Computed values

## FeAl2Si in P63/mmc, #194
HSE06 hybrid DFT results
lowest zone-center optical phonon frequency (negative if imaginary): 154.5 cm⁻¹